## AgMnTi2F11 in C2/m
DFT (r2SCAN) results
net moment: 0.3 μB per atom

## AlAs4Ga4P in #8, under biaxial strain of +1.5% in the (001) plane
DFT-PBEsol results
theoretical smallest direct gap: 0.720 eV